{"formula": "clean β-Ga2O3(010) surface", "case": "surface Ga atom (bonded to 3 O, and to O of the adsorbate; 0.2 Å below the adsorbate-free surface's top heavy atom) beside intact adsorbed hexafluoroacetylacetone (enol), at a coverage of 0.73/nm²", "xc": "r²SCAN ΔSCF on r²SCAN+rVV10 geometries", "remark": "its lab check passed, but had no case like this; the surface is metastable, as it has a lower form; at best metastable, as a reacted form is lower; a bond of the surface opens", "Ga 2p3/2 BE shift from the substrate signal [eV]": 0.06, "Ga 2p3/2 BE shift from the substrate line (initial-state part only) [eV]": 0.05, "relaxation contribution to the Ga 2p3/2 chemical shift with respect to the substrate peak [eV]": 0.01}